First-principles data

tetragonal Ga4Ti2La (I4/mmm)
functional: PET-MAD-S 1.6 (machine-learned potential)
Voigt–Reuss–Hill shear modulus: 43.66 GPa
Hill-averaged Young's modulus: 110.8 GPa
elastic constant C11: 150.8 GPa
elastic constant C12: 56.02 GPa
elastic constant C13: 51.92 GPa
elastic constant C33: 107.9 GPa

orthorhombic AlPd7Ag (Imm2)
functional: EAM (force field)
Voigt–Reuss–Hill shear modulus: 42.91 GPa
Hill-averaged Young's modulus: 118.4 GPa
ω_max(Γ) of the simulation cell: 274.9 cm⁻¹
mixing energy relative to Pd8Al and Ag8Al in the I4/mmm structure: 22.70 meV per atom
Poisson's ratio (Hill): 0.380
polycrystalline longitudinal elastic wave velocity v_l: 4.543 km s⁻¹

orthorhombic TaCs3S2Se2 (Fmm2)
functional: PBEsol
Voigt–Reuss–Hill shear modulus: 5.90 GPa
Hill-averaged Young's modulus: 15.74 GPa
ω_max(Γ) of the simulation cell: 427.2 cm⁻¹
Poisson's ratio (Hill): 0.334
polycrystalline longitudinal elastic wave velocity v_l: 2.311 km s⁻¹
transverse elastic wave velocity in the polycrystal: 1.154 km s⁻¹

trigonal V2Ag2MgBaO8 (P-3)
functional: PBEsol
Voigt–Reuss–Hill shear modulus: 33.38 GPa
Hill-averaged Young's modulus: 89.37 GPa
elastic constant C11: 158.5 GPa
elastic constant C12: 89.46 GPa

monoclinic Rh2K2Se3S (Cm)
functional: HSE06
Voigt–Reuss–Hill shear modulus: 34.65 GPa
Hill-averaged Young's modulus: 87.67 GPa
mixing energy relative to KRhSe2 and KRhS2 in the P-3m1 structure: 8.246 meV per atom
Poisson's ratio (Hill): 0.265
polycrystalline longitudinal elastic wave velocity v_l: 4.580 km s⁻¹
transverse elastic wave velocity in the polycrystal: 2.590 km s⁻¹

monoclinic AuCu3Pd (Cm)
functional: EAM (force field)
Voigt–Reuss–Hill shear modulus: 28.16 GPa
Hill-averaged Young's modulus: 78.69 GPa
ω_max(Γ) of the simulation cell: 207.5 cm⁻¹
mixing energy relative to PdCu4 and PdAu4 in the I4/m structure: -63.40 meV per atom
Poisson's ratio (Hill): 0.397
polycrystalline longitudinal elastic wave velocity v_l: 3.703 km s⁻¹

orthorhombic SrBa3SeTe3 (Amm2)
functional: PET-OMAD-S (machine-learned potential)
Voigt–Reuss–Hill shear modulus: 18.25 GPa
Hill-averaged Young's modulus: 46.33 GPa
ω_max(Γ) of the simulation cell: 127.5 cm⁻¹
mixing energy relative to Ba4SeTe3 and Sr4SeTe3 in the Cmmm structure: 12.69 meV per atom
Poisson's ratio (Hill): 0.270
polycrystalline longitudinal elastic wave velocity v_l: 3.354 km s⁻¹

orthorhombic Cr2CaB6 (Immm)
functional: MACE-MPA-0 (machine-learned potential)
Voigt–Reuss–Hill shear modulus: 151.2 GPa
Hill-averaged Young's modulus: 372.5 GPa
Poisson's ratio (Hill): 0.231
polycrystalline longitudinal elastic wave velocity v_l: 10.14 km s⁻¹
transverse elastic wave velocity in the polycrystal: 5.995 km s⁻¹
Debye temperature (elastic): 945.0 K

orthorhombic Zn5Lu6Si (Cmmm)
functional: MACE-MPA-0 (machine-learned potential)
Voigt–Reuss–Hill shear modulus: 28.99 GPa
Hill-averaged Young's modulus: 75.68 GPa
ω_max(Γ) of the simulation cell: 223.7 cm⁻¹
Poisson's ratio (Hill): 0.305
polycrystalline longitudinal elastic wave velocity v_l: 3.336 km s⁻¹
transverse elastic wave velocity in the polycrystal: 1.766 km s⁻¹

orthorhombic Al2GeO5 (Cmcm)
functional: MACE-MPA-0 (machine-learned potential)
Voigt–Reuss–Hill shear modulus: 96.20 GPa
Hill-averaged Young's modulus: 246.1 GPa
Poisson's ratio (Hill): 0.279
polycrystalline longitudinal elastic wave velocity v_l: 8.631 km s⁻¹
transverse elastic wave velocity in the polycrystal: 4.777 km s⁻¹
Debye temperature (elastic): 731.3 K

hexagonal AlAuNb (P6_3/mmc)
functional: MACE-MPA-0 (machine-learned potential)
Voigt–Reuss–Hill shear modulus: 53.57 GPa
Hill-averaged Young's modulus: 143.5 GPa
elastic constant C11: 214.4 GPa
elastic constant C12: 121.7 GPa
elastic constant C13: 114.2 GPa
elastic constant C33: 210.6 GPa

antiperovskite SnBa3O (Pm-3m)
functional: AM05
Voigt–Reuss–Hill shear modulus: 28.13 GPa
Hill-averaged Young's modulus: 68.72 GPa
elastic constant C11: 76.59 GPa
elastic constant C12: 23.40 GPa
elastic constant C44: 29.20 GPa
Poisson's ratio (Hill): 0.222

Cd3Zn3S4Se2 (C2)
functional: Stillinger-Weber (force field)
Voigt–Reuss–Hill shear modulus: 34.01 GPa
Hill-averaged Young's modulus: 87.62 GPa
Poisson's ratio (Hill): 0.288
polycrystalline longitudinal elastic wave velocity v_l: 4.833 km s⁻¹
transverse elastic wave velocity in the polycrystal: 2.637 km s⁻¹
Debye temperature (elastic): 307.1 K

orthorhombic Sr3SSe2 (Immm)
functional: MACE-MPA-0+D3(BJ) (machine-learned potential)
Voigt–Reuss–Hill shear modulus: 31.26 GPa
Hill-averaged Young's modulus: 76.90 GPa
Poisson's ratio (Hill): 0.230
polycrystalline longitudinal elastic wave velocity v_l: 4.543 km s⁻¹
transverse elastic wave velocity in the polycrystal: 2.690 km s⁻¹
Debye temperature (elastic): 288.7 K

triclinic C16N8H48BrCl3 (P1)
functional: PBEsol
remark: doubtful: the cell isn't fully relaxed
Voigt–Reuss–Hill shear modulus: 5.23 GPa
Hill-averaged Young's modulus: 13.39 GPa
ω_max(Γ) of the simulation cell: 3223 cm⁻¹
mixing energy relative to C4N2H12Br and C4N2H12Cl in the P21/c structure: 0.186 meV per atom
Poisson's ratio (Hill): 0.279
polycrystalline longitudinal elastic wave velocity v_l: 3.546 km s⁻¹

monoclinic AlLa2Si (P2_1/m)
functional: PET-MAD-S 1.6 (machine-learned potential)
Voigt–Reuss–Hill shear modulus: 13.36 GPa
Hill-averaged Young's modulus: 36.80 GPa
Poisson's ratio (Hill): 0.377
polycrystalline longitudinal elastic wave velocity v_l: 3.674 km s⁻¹
transverse elastic wave velocity in the polycrystal: 1.630 km s⁻¹
Debye temperature (elastic): 181.5 K

orthorhombic CuGdO3 (Pnma)
functional: PBEsol
Voigt–Reuss–Hill shear modulus: 55.96 GPa
Hill-averaged Young's modulus: 146.6 GPa
highest spin moment of any atom: 6.868 Bohr magnetons
Poisson's ratio (Hill): 0.310
polycrystalline longitudinal elastic wave velocity v_l: 5.092 km s⁻¹
transverse elastic wave velocity in the polycrystal: 2.673 km s⁻¹

orthorhombic Ni2WNbGe2 (Pmn2_1)
functional: SevenNet-0 (machine-learned potential)
Voigt–Reuss–Hill shear modulus: 35.60 GPa
Hill-averaged Young's modulus: 100.7 GPa
ω_max(Γ) of the simulation cell: 252.7 cm⁻¹
Poisson's ratio (Hill): 0.415
polycrystalline longitudinal elastic wave velocity v_l: 4.814 km s⁻¹
transverse elastic wave velocity in the polycrystal: 1.837 km s⁻¹

rhombohedral Hg3MgSeTe3 (R3m)
functional: PET-OMAD-S (machine-learned potential)
Voigt–Reuss–Hill shear modulus: 10.39 GPa
Hill-averaged Young's modulus: 28.76 GPa
elastic constant C11: 59.92 GPa
elastic constant C12: 34.83 GPa
elastic constant C13: 29.75 GPa
elastic constant C33: 63.60 GPa

tetragonal Fe3MnNi4 (I4/mmm)
functional: PET-OMat-S (machine-learned potential)
Voigt–Reuss–Hill shear modulus: 76.94 GPa
Hill-averaged Young's modulus: 193.3 GPa
ω_max(Γ) of the simulation cell: 301.0 cm⁻¹
Poisson's ratio (Hill): 0.257
polycrystalline longitudinal elastic wave velocity v_l: 5.285 km s⁻¹
transverse elastic wave velocity in the polycrystal: 3.024 km s⁻¹

tetragonal Ta2ZnO6 (P4_2/mnm)
functional: MACE-MPA-0 (machine-learned potential)
Voigt–Reuss–Hill shear modulus: 83.46 GPa
Hill-averaged Young's modulus: 217.1 GPa
elastic constant C11: 234.6 GPa
elastic constant C12: 142.1 GPa
elastic constant C13: 133.8 GPa
elastic constant C33: 375.1 GPa

monoclinic InSc2Mg (C2/m)
functional: PET-MAD-S 1.6 (machine-learned potential)
Voigt–Reuss–Hill shear modulus: 35.65 GPa
Hill-averaged Young's modulus: 89.39 GPa
Poisson's ratio (Hill): 0.254
polycrystalline longitudinal elastic wave velocity v_l: 5.060 km s⁻¹
transverse elastic wave velocity in the polycrystal: 2.907 km s⁻¹
Debye temperature (elastic): 340.3 K

tetragonal Ti2PbSnO6 (I4mm)
functional: WC
Voigt–Reuss–Hill shear modulus: 46.27 GPa
Hill-averaged Young's modulus: 117.5 GPa
Poisson's ratio (Hill): 0.270
polycrystalline longitudinal elastic wave velocity v_l: 4.663 km s⁻¹
transverse elastic wave velocity in the polycrystal: 2.616 km s⁻¹
Debye temperature (elastic): 371.4 K

tetragonal Co3RhLa2As4 (P-4m2)
functional: PET-OMat-S (machine-learned potential)
Voigt–Reuss–Hill shear modulus: 56.65 GPa
Hill-averaged Young's modulus: 146.8 GPa
elastic constant C11: 188.9 GPa
elastic constant C12: 69.33 GPa
elastic constant C13: 92.15 GPa
elastic constant C33: 193.3 GPa

Mg6SeS2Te3 (P31m)
functional: PBEsol
Voigt–Reuss–Hill shear modulus: 13.40 GPa
Hill-averaged Young's modulus: 36.39 GPa
ω_max(Γ) of the simulation cell: 337.1 cm⁻¹
mixing energy relative to Mg2SeTe and Mg2STe in the P3m1 structure: -1.278 meV per atom
Poisson's ratio (Hill): 0.358
polycrystalline longitudinal elastic wave velocity v_l: 4.289 km s⁻¹

orthorhombic Y2S2Te (Immm)
functional: PBEsol
Voigt–Reuss–Hill shear modulus: 23.25 GPa
Hill-averaged Young's modulus: 60.36 GPa
Poisson's ratio (Hill): 0.298
polycrystalline longitudinal elastic wave velocity v_l: 4.381 km s⁻¹
transverse elastic wave velocity in the polycrystal: 2.350 km s⁻¹
Debye temperature (elastic): 253.9 K

orthorhombic Cu10Au5Ag (Immm)
functional: PET-MAD-S 1.6 (machine-learned potential)
Voigt–Reuss–Hill shear modulus: 43.11 GPa
Hill-averaged Young's modulus: 116.5 GPa
ω_max(Γ) of the simulation cell: 203.6 cm⁻¹
mixing energy relative to Au3Cu5 and Ag3Cu5 in the Cmmm structure: -6.465 meV per atom
Poisson's ratio (Hill): 0.352
polycrystalline longitudinal elastic wave velocity v_l: 3.819 km s⁻¹

tetragonal AlFe2 (I4_1/amd)
functional: MEAM (force field)
remark: doubtful: the cell is unstable against strain in DFT
Voigt–Reuss–Hill shear modulus: 36.03 GPa
Hill-averaged Young's modulus: 99.53 GPa
elastic constant C11: 156.0 GPa
elastic constant C12: 136.4 GPa
elastic constant C13: 123.5 GPa
elastic constant C33: 178.2 GPa

BeOsSi (I4mm)
functional: PET-OMat-S+D3(BJ) (machine-learned potential)
Voigt–Reuss–Hill shear modulus: 186.9 GPa
Hill-averaged Young's modulus: 452.1 GPa
elastic constant C11: 482.6 GPa
elastic constant C12: 132.6 GPa
elastic constant C13: 139.4 GPa
elastic constant C33: 549.1 GPa

rhombohedral Bi2CuRb5 (R-3m)
functional: HSE06
Voigt–Reuss–Hill shear modulus: 4.34 GPa
Hill-averaged Young's modulus: 11.78 GPa
elastic constant C11: 25.91 GPa
elastic constant C12: 11.33 GPa
elastic constant C13: 3.75 GPa
elastic constant C33: 34.62 GPa

monoclinic In4GaBP6 (Cm)
functional: PET-MAD-S 1.6+D3(BJ) (machine-learned potential)
Voigt–Reuss–Hill shear modulus: 36.36 GPa
Hill-averaged Young's modulus: 94.36 GPa
ω_max(Γ) of the simulation cell: 652.7 cm⁻¹
Poisson's ratio (Hill): 0.298
empirically estimated Vickers hardness: 5.490 GPa
polycrystalline longitudinal elastic wave velocity v_l: 5.233 km s⁻¹

monoclinic Ag2Au5Pd2 (C2/m)
functional: EAM (force field)
Voigt–Reuss–Hill shear modulus: 35.36 GPa
Hill-averaged Young's modulus: 98.83 GPa
Poisson's ratio (Hill): 0.398
polycrystalline longitudinal elastic wave velocity v_l: 3.608 km s⁻¹
transverse elastic wave velocity in the polycrystal: 1.488 km s⁻¹
Debye temperature (elastic): 197.6 K